{"formula": "orthorhombic FrNa2P", "sg": "Pmmn, orthorhombic", "xc": "PET-MAD-S 1.6 (machine-learned potential)", "minimum optical phonon frequency ω_min at the Γ point (imaginary modes negative) [cm^-1]": 34.99}
{"formula": "Nb3As2P", "sg": "Imm2", "xc": "PBEsol", "minimum optical phonon frequency ω_min at the Γ point (imaginary modes negative) [cm^-1]": 118.9}
{"formula": "rhombohedral BaHfAs2", "sg": "R-3m, rhombohedral", "xc": "PET-OMat-S (machine-learned potential)", "minimum optical phonon frequency ω_min at the Γ point (imaginary modes negative) [cm^-1]": 77.23}
{"formula": "MnSbTe", "sg": "P21/c", "xc": "PET-OMat-S (machine-learned potential)", "minimum optical phonon frequency ω_min at the Γ point (imaginary modes negative) [cm^-1]": 38.00}
{"formula": "monoclinic WTi2VC4", "sg": "C2/m, monoclinic", "xc": "PBEsol", "minimum optical phonon frequency ω_min at the Γ point (imaginary modes negative) [cm^-1]": 161.5}
{"formula": "V3PtN", "sg": "C2/m", "xc": "PBEsol", "minimum optical phonon frequency ω_min at the Γ point (imaginary modes negative) [cm^-1]": 102.3}
{"formula": "tetragonal Hf4MoGe3", "sg": "I4/mcm, tetragonal", "xc": "PBEsol", "minimum optical phonon frequency ω_min at the Γ point (imaginary modes negative) [cm^-1]": 76.69}
{"formula": "cubic WCrFeAl", "sg": "F-43m, cubic", "xc": "PBEsol", "minimum optical phonon frequency ω_min at the Γ point (imaginary modes negative) [cm^-1]": 172.1}
{"formula": "triclinic Ca2MoN3", "sg": "P-1, triclinic", "xc": "PBEsol", "minimum optical phonon frequency ω_min at the Γ point (imaginary modes negative) [cm^-1]": 111.6}
{"formula": "hexagonal GdCuIn", "sg": "P-62m, hexagonal", "xc": "MACE-MPA-0 (machine-learned potential)", "minimum optical phonon frequency ω_min at the Γ point (imaginary modes negative) [cm^-1]": 76.58}
{"formula": "tetragonal Mo5Ir4Rh", "sg": "P4/mmm, tetragonal", "xc": "PET-OMAD-S (machine-learned potential)", "minimum optical phonon frequency ω_min at the Γ point (imaginary modes negative) [cm^-1]": 55.01}
{"formula": "Co2NiAg", "sg": "P4mm", "xc": "PBEsol", "minimum optical phonon frequency ω_min at the Γ point (imaginary modes negative) [cm^-1]": 109.8}
{"formula": "tetragonal Fe2Al", "sg": "I4/mmm, tetragonal", "xc": "MEAM (force field)", "minimum optical phonon frequency ω_min at the Γ point (imaginary modes negative) [cm^-1]": 227.0}
{"formula": "CsRbCaCl4", "sg": "I4mm", "xc": "PBEsol", "minimum optical phonon frequency ω_min at the Γ point (imaginary modes negative) [cm^-1]": 12.02}
{"formula": "Sc3Rh2Al", "sg": "P4/mmm", "xc": "PBEsol", "minimum optical phonon frequency ω_min at the Γ point (imaginary modes negative) [cm^-1]": 104.2}
{"formula": "rhombohedral potassium azide", "sg": "R-3m, rhombohedral", "xc": "PBEsol", "minimum optical phonon frequency ω_min at the Γ point (imaginary modes negative) [cm^-1]": 128.2}